First-principles data

Formula  Symmetry  Method  Remark  Spin contribution to the Tm magnetic moment [μB]  experiment
hcp Tm  P63/mmc  BEEF-vdW  4f moments left out  0.00  ordered moment 7 μB (hexagonal, for Tm, neutron diffraction)